| Crystal | Symmetry | Case | Functional | Remark | Result |
|---|---|---|---|---|---|
| non-crystalline In–Ga–Zn oxide with [In]:[Ga]:[Zn] = 3:1:2 | - | In atom (bonded to 6 O; 3.69 Å from the defect) at interstitial H (charge -1; as H on metal; nearest metals Zn at 1.8 Å, In at 1.9 Å, In at 2.8 Å, Zn at 3.1 Å and Ga at 3.3 Å) | HSE06 on r2SCAN geometries | such values missed their lab check, which had only other elements; a learned potential made the glass; usually not the lowest form at this charge | C_Q (e²qQ/h) of ¹¹⁵In 102 MHz |
| tungsten(VI) oxide | P21/c, no. 14 | sulfur atom occupying an oxygen lattice site, occupying the 4e lattice site, which has 2 tungsten nearest neighbours at 1.97 Å on average, grown to best favour this defect, with sulfur and oxygen chemical potentials of 0 eV and -2.18 eV measured from their elemental values | r2SCAN with HSE06 band edges | a lower state may be missing; not converged with the cell's size; not checked against measurements | defect formation energy of the +3 charge state for EF at the valence band edge -4.60 eV; defect formation energy of the +2 charge state for EF at the valence band edge -2.81 eV |
| silicon | - | pair made of a gallium substitutional and carbon in an interstitial position, total magnetic moment 1 μB for q = 0 and 0 μB for q = -1, metastable configuration at q = 0 | HISS + one-dimensional multiphonon theory with HSE06 coupling | other routes probably dominate; such values missed their lab check badly, and real capture can be far faster | direct multiphonon-emission cross section for conduction-band electron capture at 300 K, q = 0 6.5e-18 cm² |
| amorphous TiO2 with 4.1 OH per nm² | - | reaction Ru(tmm)(CO)3 → Ru(tmm)(CO)2* + CO (Ru(tmm)(CO)3 = tricarbonyl(trimethylenemethane)ruthenium) at a full inhibitor layer of ethanol (bound by EtOH + OH* → C2H5O* + H2O; 4.1 per nm²), less one molecule per cell,, 1.46 nm² cell, gas at 10 Pa | transition-state theory on ωB97M-V//r2SCAN+rVV10 | not checked against measurements; an unconfirmed saddle; one patch of a glass that a learned potential made; with estimated vibrations | log10 of the surface reaction rate constant relative to the adsorbed state, k in s⁻¹, T = 250 °C -1.6 |